Calculated properties

- a-InGaZnO$_4$ at a low density of 5.24 g/cm³, Ga atom (neighbours O at 1.81, 1.84, 1.85 and 1.88 Å; nearest metal Ga at 3.04 Å; 4.34 Å from the defect) at an O vacancy (charge +1; the missing O was bonded to 2 Ga and 1 Zn; nearest metals Ga at 1.7 Å, Ga at 1.8 Å, Zn at 3.3 Å, Ga at 3.9 Å and In at 3.9 Å): HSE06 on r²SCAN geometries (remark: not checked against measurements; a learned potential made the glass; this method's Ga and In couplings were 30 to 70% too small in two measured radicals; the isotropic part lacks core polarization; this form is never the stable one in HSE06) isotropic ⁶⁹Ga hyperfine interaction A$_{iso}$ 86.0 MHz, principal ⁶⁹Ga hyperfine coupling constant of smallest magnitude 83.0 MHz, principal value of A(⁶⁹Ga) with the second-largest magnitude 83.0 MHz, principal ⁶⁹Ga hyperfine coupling constant of largest magnitude 92.0 MHz